DFT results

Be$_4$Co$_2$Lu [No. 136] by DFT (r2SCAN) → crystallographic density D$_x$ 7.11 g/cm3, signed distance to the hull of all other phases (positive above) 152 meV per atom, crystal binding energy relative to isolated atoms 4.20 eV per atom, density of states at the Fermi level 0.45 per eV per atom